Computed values

GGA-PBEsol run on Ba2NiCd in R3m finished: lowest optical phonon frequency at Γ (imaginary shown as negative) = 46.14 cm-1
DFT-LDA run on Cu2GaSbSe4 in I-42m finished: lowest optical phonon frequency at Γ (imaginary shown as negative) = 28.93 cm-1
PET-OMat-S (machine-learned potential) run on Ir6Zn3ZrAl2 intermetallic in No. 71, +1.5% biaxial strain in the (100) plane, other dimensions held finished: lowest optical phonon frequency at Γ (imaginary shown as negative) = 76.52 cm-1
r²SCAN run on CuSnBi in P63mc, at 2 GPa finished: lowest optical phonon frequency at Γ (imaginary shown as negative) = 32.93 cm-1
PET-MAD-S 1.6+D3(BJ) (machine-learned potential) run on potassium gold iodide (K5AuI4) in No. 139 finished: lowest optical phonon frequency at Γ (imaginary shown as negative) = 16.28 cm-1
r²SCAN run on Hg2Zn4S3Se3 in No. 156, +2% uniaxial strain along [0001] finished: lowest optical phonon frequency at Γ (imaginary shown as negative) = 21.81 cm-1
GGA-PBEsol run on MgRhZn in P-62m finished: lowest optical phonon frequency at Γ (imaginary shown as negative) = 67.94 cm-1
HSE run on NbAuAl intermetallic in No. 187 finished: lowest optical phonon frequency at Γ (imaginary shown as negative) = 85.81 cm-1
GGA-PBEsol run on yttrium aluminum phosphide (YAlP2) in No. 156 finished: lowest optical phonon frequency at Γ (imaginary shown as negative) = 51.71 cm-1, ⟨ε_∞⟩ = 8.970, mean long-wavelength refractive index = 2.995
GGA-PBEsol run on SrPd2Al3 intermetallic in No. 191 finished: lowest optical phonon frequency at Γ (imaginary shown as negative) = 95.97 cm-1
GGA-PBEsol run on potassium strontium tin telluride (K2SrSnTe4) in No. 121 finished: lowest optical phonon frequency at Γ (imaginary shown as negative) = 48.39 cm-1
MACE-MPA-0 (machine-learned potential) run on BeSnGe2P4 in I-4 finished: lowest optical phonon frequency at Γ (imaginary shown as negative) = 62.55 cm-1
AM05 run on ordered PbS0.5Se0.5 in No. 141 finished: lowest optical phonon frequency at Γ (imaginary shown as negative) = 24.78 cm-1
PET-MAD-S 1.6 (machine-learned potential) run on GaAl4AsSb4 in No. 160, -1.5% biaxial strain in the (0001) plane finished: lowest optical phonon frequency at Γ (imaginary shown as negative) = 38.65 cm-1
r²SCAN run on InAl2B2N5 in No. 44 finished: lowest optical phonon frequency at Γ (imaginary shown as negative) = 134.2 cm-1
SevenNet-0 (machine-learned potential) run on CaCu2SiS4 in I-42m finished: lowest optical phonon frequency at Γ (imaginary shown as negative) = 65.39 cm-1
GGA-PBEsol run on cadmium beryllium telluride (Cd4BeTe5) in No. 44 finished: lowest optical phonon frequency at Γ (imaginary shown as negative) = 29.94 cm-1
MACE-MPA-0 (machine-learned potential) run on Co4Pt5 intermetallic in No. 139 finished: lowest optical phonon frequency at Γ (imaginary shown as negative) = 81.66 cm-1
GGA-PBEsol run on PdCuSbO in No. 129 finished: lowest optical phonon frequency at Γ (imaginary shown as negative) = 16.71 cm-1
HSE run on AgNi2Co3 intermetallic in No. 123 finished: lowest optical phonon frequency at Γ (imaginary shown as negative) = 69.38 cm-1
MACE-MPA-0 (machine-learned potential) run on ordered Sn0.375Ge0.625 in No. 8, +3% biaxial strain in the (001) plane, other dimensions held finished: lowest optical phonon frequency at Γ (imaginary shown as negative) = 46.51 cm-1
HISS run on yttrium aluminum silicide (Y2AlSi2) in No. 71 finished: lowest optical phonon frequency at Γ (imaginary shown as negative) = 155.9 cm-1
WC run on cubic BaMoO3 finished: lowest optical phonon frequency at Γ (imaginary shown as negative) = 144.2 cm-1
r²SCAN run on Ga3PAs2 in No. 36 finished: lowest optical phonon frequency at Γ (imaginary shown as negative) = 66.49 cm-1, isotropic average of the lattice thermal conductivity tensor at 300 K = 33.32 W/(m K), average lattice thermal conductivity of the isotopically pure crystal at 300 K = 34.08 W/(m K)
GGA-PBEsol run on Mo5Pt intermetallic in No. 65 finished: lowest optical phonon frequency at Γ (imaginary shown as negative) = 60.90 cm-1
r²SCAN run on PtPdSn intermetallic in No. 12 finished: lowest optical phonon frequency at Γ (imaginary shown as negative) = 49.74 cm-1
DFT-LDA run on YGaH6 in R-3m finished: lowest optical phonon frequency at Γ (imaginary shown as negative) = 143.0 cm-1
r²SCAN run on SnGe4Se2Te3 in No. 8 finished: lowest optical phonon frequency at Γ (imaginary shown as negative) = 40.09 cm-1
GFN1-xTB (tight binding) run on Pb7ZnTe8 in Pmmm finished: lowest optical phonon frequency at Γ (imaginary shown as negative) = 20.89 cm-1
optB86b-vdW+U run on BeMn2O8 in P-3m1 finished: lowest optical phonon frequency at Γ (imaginary shown as negative) = -70.40 cm-1
SevenNet-l3i5 (machine-learned potential) run on LaSc2Zn in P4/mmm finished: lowest optical phonon frequency at Γ (imaginary shown as negative) = 61.79 cm-1
LDA+SOC run on zinc-blende InP in F-43m, +1% biaxial strain in the (110) plane finished: lowest optical phonon frequency at Γ (imaginary shown as negative) = 296.7 cm-1